DFT results

At the r2SCAN+D3(BJ) level, Ga₄Zn₂InMgBa₂ (space group C222, No. 21) shows a near-Fermi-level density of states (DOS, window half-width ≈ 0.4 eV) of 0.366 states/eV per atom and a mixing enthalpy with respect to I-4m2 BaMgZnGa₂ and I-4m2 BaInZnGa₂ of -12.21 meV atom⁻¹.

At the HSE06 level, TiTa₂CN₂ (space group Ama2, No. 40) shows a near-Fermi-level density of states (DOS, window half-width ≈ 0.4 eV) of 0.262 states/eV per atom.

According to HSE06, Al₄CoMn (space group P4/mmm, No. 123) has a near-Fermi-level density of states (DOS, window half-width ≈ 0.4 eV) of 0.123 states/eV per atom, a degree of spin polarisation around E_F of -30.70 % and a highest spin moment of any atom of 1.223 μ_B.

At the HISS level, Cu₃Ti (space group Pm-3m, No. 221) shows a near-Fermi-level density of states (DOS, window half-width ≈ 0.4 eV) of 0.504 states/eV per atom, a degree of spin polarisation around E_F of 30.67 % and a highest spin moment of any atom of 1.639 μ_B.